DFT results

We ran r2SCAN+rVV10 on polar Pca2₁ HfO$_{2}$ containing Mg on 3.12% of cation sites together with compensating O-site vacancies on 1.56% of O sites ((001) film, in-plane biaxial strain +2%, a single quasi-random Hf$_{31}$MgO$_{63}$ configuration) and found that its effective coordination number around Mg is 5.1, its average bond distance of Mg to its bonded neighbors is 2.094 Å, its effective coordination number around Hf is 6.6, its average bond distance of Hf to its bonded neighbors is 2.139 Å, its effective coordination number around O is 3.4 and its average bond distance of O to its bonded neighbors is 2.138 Å.
We ran r2SCAN+rVV10 on polar Pca2₁ ZrO$_{2}$ containing Mg on 3.12% of cation sites together with compensating O-site vacancies on 1.56% of O sites ((111) film, in-plane biaxial strain +1%, a single quasi-random Zr$_{31}$MgO$_{63}$ configuration) and found that its effective coordination number around Mg is 5.4, its average bond distance of Mg to its bonded neighbors is 2.113 Å, its effective coordination number around Zr is 6.6, its average bond distance of Zr to its bonded neighbors is 2.148 Å, its effective coordination number around O is 3.4 and its average bond distance of O to its bonded neighbors is 2.147 Å.